Calculated properties

Compound, Symmetry, Theory, Result
BiSc3Se2, C2/c, r2SCAN with the coupling to phonons, Sommerfeld coefficient γ in r2SCAN 12.72 mJ/(mol K²)
ScPtAl, Pnma, DFT-r2SCAN, density 8.47 g/cm³; energy above competing phases -94 meV/atom; cohesive energy 5.67 eV/atom; states at Fermi level 0.43 per eV per atom
orthorhombic Ba3ScCO3F7, "Cmcm, #63", the Bethe-Salpeter equation for an X-ray absorption spectrum (on r2SCAN's bands), cross-section at the first peak of the C K edge by the Bethe-Salpeter equation 8.70 Mb
monoclinic Sn2Zn2SbP3, "C2, #5", DFT-HSE06, calculated least direct gap 1.02 eV